r²SCAN+rVV10 predicts that WSe2 (space group P63/mmc) (2H polytype, in shear on (0001) along [1-100], other stresses relaxed) has a linear-elastic shear modulus of 15.9 GPa. r2SCAN meta-GGA predicts that tetragonal titanium oxide TiO$_2$ (space group I4$_1$/amd) (anatase structure, shear on the (011) plane along [100], all other stress components relaxed) has a linear-elastic shear modulus of 63 GPa. r2SCAN meta-GGA gives hexagonal AuSn intermetallic (space group P6$_3$/mmc) (NiAs-type phase, under pure shear stress on (0001) along [2-1-10]) a linear-elastic shear modulus of 27.6 GPa. r2SCAN meta-GGA predicts that AlAs (space group F-43m) (in shear on (110) along [1-10], other stresses relaxed) has a linear-elastic shear modulus of 31 GPa. r2SCAN meta-GGA predicts that cubic Nb (space group Im-3m) (shear plane (110), shear direction [1-10], remaining stresses zero) has a linear-elastic shear modulus of 60 GPa. GGA-PBEsol predicts that cubic Ni (space group Fm-3m) (shear plane (110), shear direction [001], remaining stresses zero) has a linear-elastic shear modulus of 151 GPa. r2SCAN meta-GGA predicts that TaSi2 (space group P6222) (C40 structure, in shear on (0001) along [01-10], other stresses relaxed) has a linear-elastic shear modulus of 151 GPa. r2SCAN meta-GGA gives SnO2 (space group P42/mnm) (rutile-type structure, in shear on (001) along [010], other stresses relaxed) a linear-elastic shear modulus of 99 GPa.